Simulation summary

product complex of the gas-phase protolysis Sc(Me-amd)3 + CH3OH → Sc(Me-amd)2(CH3O) + HMe-amd, singlet; HMe-amd: N,N'-dimethylacetamidine, Me-amd: N,N'-dimethylacetamidinate | ωB97X-D3(BJ) | Sc–N separation for the bond that undergoes scission in the reaction 2.27 Å | MBO(Sc–N) for the bond broken during the reaction 0.37 | H–O separation for the bond that undergoes scission in the reaction 1.71 Å | MBO(H–O) for the bond broken during the reaction 0.10 | Sc–O distance (bond formed in the reaction) 1.98 Å | Mayer bond order (MBO) of the Sc–O bond created during the reaction 0.63